First-principles data

gaseous TiCl4(PMe3)⁺, doublet, cation of: tetrachloro(trimethylphosphine)titanium by ωB97X-D3(BJ) => maximum Cl-Ti-P angle 180 °